N on O's site with added F near the interface of amorphous HfO2 on amorphous In2O3, 0.6 Å into the amorphous In2O3 from interface 1 / HSE06 (remark: one site in one model; one charge is only metastable; the glass itself may hold the carrier; the defect moves or rebonds away from this site; includes a wider rearrangement of the stack; an unsure charge correction; its depth differs with its charge; this method missed its lab check) / +3/+2 trap level above the valence band edge of amorphous In$_{2}$O$_{3}$ 2.94 eV